DFT results

Formula  Space group  System  Method  Remark  Result
O at the (11$\bar{2}$2)[1$\bar{1}$00] symmetric tilt grain boundary of hcp Ru  -  areal solute density 1/0.95 nm⁻²  PBEsol  only its sign in r2SCAN was checked against measurements  Rice-Wang change in work of separation per solute atom, solute at its most stable site on either fracture surface (negative if embrittling) -3.77 eV
gallium zinc oxide (amorphous, 1 Ga per 1 Zn)  -  Zn atom (bonded to 4 O at 1.90 to 2.08 Å), pristine structure from quench run 2  r²SCAN with semicore states  such values missed their lab check; a learned potential made the glass; the sign means little, as η is near 1  ⁶⁷Zn quadrupole coupling C_Q (eQV_zz/h) -24.7 MHz
dissociation of adsorbed WOCl$_2$ into WCl$_2$* and O* on Si-terminated t-WSi$_2$(112) (tetragonal)  -  -  optB88-vdW//rev-vdW-DF2  the same calculation in rev-vdW-DF2 missed its lab check  activation energy (E$_a$) relative to the adsorbed reactant state 0.60 eV
4H-silicon carbide  -  substitutional F impurity at the C site, 4H polytype, charge 0, spin 1/2, on the quasi-cubic site of C, about Cs symmetry, nucleus: C with 4 Si at 1.83 to 1.89 Å, 1.83 Å from the atom with the most spin, mean of 2 alike  DD-PBE0 on HSE06 geometries  -  isotropic ¹³C hyperfine coupling constant 21.2 MHz; dipolar ¹³C hyperfine coupling constant T (A∥ = a$_{iso}$ + 2T) 2.25 MHz; net spin within the atom's Voronoi cell 0.031 electrons
an N vacancy near the interface of Al2O3 on GaN(0001)  -  6.1 Å into the GaN from interface 2, the N face, (000-1), of GaN against Al2O3, at a site bonded to 4 Ga, Fermi level at the VBM of GaN, against N2 molecules  HISS  one site in one model; not checked against measurements  E^f (q = +2) -0.03 eV; E^f (q = +1) 1.07 eV; E^f (q = 0) 4.62 eV; E^f (q = -1) 8.24 eV
SiF$_2$(a) → SiF(a) + F(a) step on the C49-TiSi$_2$(021) slab terminated by Si (bulk cell with a < c < b)  -  -  RPBE//rev-vdW-DF2  -  activation energy (E$_a$) relative to the adsorbed reactant state 0.85 eV; apparent activation energy relative to the gas-phase reactant -0.67 eV
gas-phase EI fragmentation pathway AlH(OH) + e⁻ → [AlH]⁺ + OH + 2e⁻  -  -  B2GP-PLYP-D3(BJ)//ωB97X-D3(BJ)  not checked against measurements  thermodynamic threshold energy at 0 K 12.17 eV
substitutional F at a lattice site 2.3 Å below the stepped Mo(321) surface  -  F displaced from the lattice site after relaxation  BEEF-vdW on rescaled rev-vdW-DF2 geometries  the same calculation in rev-vdW-DF2 missed its lab check on pure metals  F-for-Mo substitutional energy with μ(F) = E(HF, gas) − ½E(H$_2$, gas) and μ(Mo) = E(solid Mo) per atom 3.56 eV; segregation energy E$_{seg}$ with respect to the same type of site at a depth of 4.0 Å (negative if this site is favoured) -0.26 eV
Hf(HI)(NH)I$_3$(ads) on HfN(100) with Hf/N termination  -  -  rev-vdW-DF2  the program warned about an electronic state; some starts fell apart, so it may be short-lived  net Bader charge of the adsorbate -1.09 e; work-function difference between the surface with and without the adsorbate, one adsorbate per 1.03 nm² 0.41 eV; highest unscaled harmonic adsorbate frequency ω$_{max}$ 3419 cm^-1
5-layer stack of WS2 in AbA CaC BcB AbA BaB stacking  -  site order: bottom to top, uppercase = anion  r²SCAN+rVV10  not checked against measurements  ΔV (electrostatic potential averaged over atomic sites, layer 2 − layer 1, counted from the bottom) 61.0 mV; charge transfer (CT) in electrons from lower layer 1 to upper layer 2 -1.72 ×10¹² cm⁻²; ΔV (electrostatic potential averaged over atomic sites, layer 3 − layer 2, counted from the bottom) 55.6 mV; charge transfer (CT) in electrons from lower layer 2 to upper layer 3 -1.70 ×10¹² cm⁻²; ΔV (electrostatic potential averaged over atomic sites, layer 4 − layer 3, counted from the bottom) 54.5 mV; charge transfer (CT) in electrons from lower layer 3 to upper layer 4 -1.68 ×10¹² cm⁻²
aqueous cleavage of the Si-H bond of Si(AsH2)(SiH3)(OH)-H (a cluster model of silicon with arsenic) by HF  -  with 3 extra explicit water molecules and 1 M etchant, via an associative route  ωB97M-V/SMD//B3LYP-D4  this method missed its lab check  contribution of the gas-phase electronic energy to Δ‡G at T = 25 °C 13.3 kJ/mol; implicit solvation contribution to the free energy barrier at 25 °C 8.0 kJ/mol; vibrational zero-point term in the activation Gibbs energy at T = 25 °C -3.9 kJ/mol; ΔH$_{therm}$ contribution to ΔG‡(25 °C) 0.6 kJ/mol; ΔG‡ − ΔH‡ at 25 °C (entropic term, −TΔS‡) 48.9 kJ/mol
beta-silicon nitride  -  substitutional Al impurity at the Si site next to interstitial O, charge +1, spin 1, about C1 symmetry, nucleus: Si with 4 N at 1.71 to 1.77 Å, 1.77 Å from the atom with the most spin  PBEsol on HSE06 geometries  the isotropic part lacks core polarization  A$_{iso}$(²⁹Si) 7.14 MHz; anisotropic HF interaction constant b for ²⁹Si (defined by A∥ = a + 2b) -0.02 MHz
silicon-I  -  interstitial N next to interstitial O, charge 0, spin 1/2, about Cs symmetry, nucleus: Si with 4 Si at 2.37 to 2.43 Å, 3.3 Å from the atom with the most spin  DD-PBE0 on HSE06 geometries  this charge is never the stable one; the isotropic part lacks core polarization  A$_{iso}$(²⁹Si) -56.2 MHz; anisotropic HF interaction constant b for ²⁹Si (defined by A∥ = a + 2b) 2.41 MHz
two-atom system of uncharged Mn and Hf in free space  -  lowest electronic state found, relative to the separated-atom limit  scalar-relativistic r²SCAN  not checked against measurements  E$_{int}$ at R = 0.3 Å 9916.2 eV; E$_{int}$ at R = 0.35 Å 6585.3 eV; E$_{int}$ at R = 0.4 Å 4456.8 eV; E$_{int}$ at R = 0.45 Å 3087.9 eV; E$_{int}$ at R = 0.5 Å 2197.3 eV; E$_{int}$ at R = 0.6 Å 1179.9 eV
the reaction Ru(acac)* → Ru* + acac* on Ru/Si-terminated CsCl-type RuSi(110)  -  acac: acetylacetonate  harmonic transition-state theory on optB88-vdW//rev-vdW-DF2  the same calculation in rev-vdW-DF2 missed its lab check on barriers  log10 k$_f$(200 °C) in s⁻¹ 3.3; log10 k$_f$(300 °C) in s⁻¹ 4.9; log10 k$_f$(400 °C) in s⁻¹ 6.1; common logarithm of the rate constant of the back reaction in s⁻¹ per site, at 300 °C and unit coverages 12.2
Zn_i in amorphous LaAlO$_3$  -  +1 charge state, Fermi level at the middle of the gap, averaged over supercells using the most stable site in each  DD-PBE0 on r²SCAN geometries  not checked against measurements; a learned potential made the glass  incorporation energy relative to an isolated Zn atom -0.21 eV
CH3 adsorbed on Si-terminated NiSi2(111)  -  -  rev-vdW-DF2  -  change in zero-point vibrational energy (ZPVE) upon adsorption 0.16 eV; net Bader charge of the adsorbate -0.62 e; work-function difference between the surface with and without the adsorbate, one adsorbate per 1.15 nm² -0.15 eV; highest unscaled harmonic adsorbate frequency ω$_{max}$ 3013 cm^-1
gallium arsenide  F$\bar{4}$3m  He occupying an interstitial site at a (111) extrinsic fault, net charge 0, measured from its minimum-energy position in the bulk  r²SCAN (VASP)  not checked against measurements  site energy at 0.4 Å from the fault center toward the anion face, next to 4 Ga 0.007 eV; defect site energy at a distance of 0.4 Å from the central plane of the fault in the cation-face direction (coordination: 4 As) 0.188 eV; defect site energy at a distance of 3.2 Å from the central plane of the fault in the cation-face direction (coordination: 3 Ga, 3 As) -0.190 eV; site energy at 9.4 Å from the fault center toward the anion face, next to 4 As 0.182 eV; site energy at 10.2 Å from the fault center toward the anion face, next to 4 Ga 0.000 eV
the gas-phase dissociative electron attachment e⁻ + NbF5(AsH3) → NbF4(AsH3)⁻ (as loosely held pieces) + F  -  -  ωB97M-V//ωB97X-D3(BJ)  not checked against measurements; a ground state's spin is unsure  thermodynamic threshold energy at 0 K 3.76 eV
MoSi2  I4/mmm  Li migration by the vacancy mechanism, on Si's site, paired with a vacancy of Si  r2SCAN  -  QTAIM charge of Li in the ground-state configuration 0.84 e; local magnetic moment on Li in the most stable configuration 0.0 Bohr magnetons; defect relaxation volume in the ground state -0.4 Å³; shortest Li-Si distance in the lowest-energy state 2.52 Å; shortest Li-Mo distance in the lowest-energy state 2.56 Å
the reaction SiI3N(C(CH3)(NCH3))(CH3)* → Me-amd* + SiI3* on Si-terminated IrSi(011) (axes b < a < c)  -  Me-amd: N,N'-dimethylacetamidinate  harmonic transition-state theory on optB88-vdW//rev-vdW-DF2  the same calculation in rev-vdW-DF2 missed its lab check on barriers; the path may rise further; a lower path, on which other bonds change too, may exist; only an estimate, as no saddle converged; further bonds break past the saddle  common logarithm of the rate constant of the back reaction in s⁻¹ per site, at 300 °C and unit coverages -9.7; log10 of the reactive sticking probability at 300 °C -0.1
zincite (zinc oxide)  -  substitutional Cu impurity at the Zn site next to a substitutional F impurity at the O site, charge +1, spin 1/2, about Cs symmetry, nucleus: F with 3 Zn at 2.10 to 2.12 Å, part of the defect, 2.48 Å from the atom with the most spin  PBEsol on HSE06 geometries  -  net spin within the atom's Voronoi cell -0.001 electrons
F on O's site in amorphous In-Zn oxide (In:Zn = 1:1)  -  at an O site originally bonded to Zn at 1.93 Å, In at 2.11 Å, In at 2.13 Å, In at 2.62 Å  HISS  a learned potential made the glass; not checked against measurements; one site in one model  incorporation energy of ½F$_2$ into the O vacancy (initial charge 0, final charge +1, Fermi energy at the CBM, negative if exothermic) -4.50 eV; incorporation energy of ½F$_2$ into the O vacancy (initial charge +2, final charge +1, Fermi energy at the CBM, negative if exothermic) -5.12 eV
[Si(OH)$_4$](aq) + C$_6$H$_5$NO$_2$(aq) = [Si(C$_6$H$_4$NO$_2$)(OH)$_3$](aq) + H$_2$O  -  ligand, in any protonation state: picolinate  r²SCAN-D4/SMD//B3LYP-D4 with no outer waters  not checked against measurements, and ωB97M-V/SMD's mean absolute error on binding constants is 8.1 log units  logarithm of the equilibrium constant (log_10 K) at 25 °C -4.7
two-atom system of uncharged Ga and I in free space  -  for the lowest-energy unrestricted determinant found  scalar-relativistic r²SCAN  -  number of unpaired electrons (n$_α$ − n$_β$) at r = 0.8 Å 0.00; number of unpaired electrons (n$_α$ − n$_β$) at r = 0.9 Å 0.00; number of unpaired electrons (n$_α$ − n$_β$) at r = 1 Å 0.00; number of unpaired electrons (n$_α$ − n$_β$) at r = 1.1 Å 0.00; number of unpaired electrons (n$_α$ − n$_β$) at r = 1.2 Å 0.00; number of unpaired electrons (n$_α$ − n$_β$) at r = 1.3 Å 0.00
reaction NbOCl⁺(g) → NbCl(g) + O⁺(g)  -  -  ωB97M-V//ωB97X-D3(BJ)  not checked against measurements  dissociation energy (T = 0 K) 13.30 eV
two-atom system of uncharged Cr and Se in free space  -  lowest electronic state found, relative to the separated-atom limit  scalar-relativistic ωB97M-V  not checked against measurements  E$_{int}$ at R = 1.2 Å 44.25 eV; E$_{int}$ at R = 1.3 Å 27.54 eV; E$_{int}$ at R = 1.4 Å 16.64 eV; E$_{int}$ at R = 1.5 Å 9.554 eV; E$_{int}$ at R = 1.6 Å 4.976 eV; E$_{int}$ at R = 1.8 Å -0.054 eV
the gas-phase reaction Rh(allyl)3 + H2 → Rh(allyl)2H + propene  -  -  PBE0-D3(BJ)  not checked against measurements; oxidative addition wasn't searched  ΔH^‡ at 298 K for one step, referenced to isolated reactants 89.2 kJ/mol; entropy of activation at 298 K and 1 bar (elementary step, from separated reactants) -109 J/(mol K)
wurtzite-type AlN containing Zr at 18.8% of cation sites and charge-balancing cation vacancies at 6.25% of cation sites  -  0 GPa, Al$_{36}$Zr$_9$N$_{48}$ quasirandom supercell, single configuration  PBEsol  not checked against measurements  lattice parameter a 3.230 Å; lattice constant c 4.950 Å
Hf$_{0.5}$Zr$_{0.5}$O$_2$ (polar orthorhombic, Pca2_1) co-doped with La on 6.25% and Ce on 3.12% of cation sites, with charge-compensating vacancies on 1.56% of the O sublattice  -  0 GPa, Zr$_{15}$Hf$_{14}$La$_2$CeO$_{63}$ quasirandom supercell, single configuration  r²SCAN+rVV10  -  mean static dielectric constant at fixed strain 24.9; κ along the long axis a (static, fixed strain) 21.5; constant-strain static dielectric constant, b-axis component 26.1; static dielectric constant along the polar c axis at fixed strain 27.0
ZrO$_2$ in the tetragonal P42/nmc structure with Gd replacing 12.5% of the cations and F replacing 6.25% of the anions  -  0 GPa, Zr$_{28}$Gd$_4$O$_{60}$F$_4$ quasirandom supercell, single configuration  r²SCAN+rVV10  -  cell volume divided by the number of cation sites 34.57 Å³
clean AlN(10$\bar{1}$0) surface  -  Si atom (in C3H9Si; bonded to 3 C, and to N of the surface) of the adsorbed product of the step SiMe3(NMe2) → SiMe3* + NMe2*, adsorbed at a surface density of 1.08 × 10¹⁴ per cm²  HSE06 ΔSCF on r²SCAN+rVV10 geometries  its lab check passed, but had no case like this; the product may have lower forms  Si 2p3/2 BE (vs. E$_{vac}$ of the adsorbate-free surface, one-point calibration to experiment) 105.76 eV